Formula  Space group  Method  Result
trigonal Y3MgAl2  P-3m1, trigonal  r²SCAN  mean Bader charge (Y) 1.27 e; mean Bader charge (Mg) 0.55 e; mean Bader charge (Al) -2.18 e
cubic K5(CN2)3  Im-3m, cubic  r²SCAN  mean Bader charge (K) 0.84 e; mean Bader charge (C) 1.64 e; mean Bader charge (N) -1.52 e
monoclinic Y3AgGa3  C2/m, monoclinic  r²SCAN  mean Bader charge (Y) 1.61 e; mean Bader charge (Ag) -1.03 e; mean Bader charge (Ga) -1.27 e
trigonal TlNpTiCl6  P-31c, trigonal  r2SCAN+U  mean Bader charge (Tl) 0.80 e; mean Bader charge (Np) 2.11 e; mean Bader charge (Ti) 1.55 e; mean Bader charge (Cl) -0.74 e